Simulation summary

Within r2SCAN+U, with HSE06's ε∞, Na2CuTiO4 (C2/c, monoclinic) is found to have a highest vibration at Γ, with the longitudinal shift of 743 cm⁻¹ and a static birefringence of 3.48.